orthorhombic Sc4SbTe3 (No. 65), neutral native Sc interstitial, 32-atom cell, μi = μi(pure element) by PET-OMat-S (machine-learned potential) → defect formation energy 2.56 eV
monoclinic cadmium mercury zinc sulfide CdHgZnS3 (No. 5) by GLLB-SC → hole mass (harmonic mean over directions) 0.751 m_e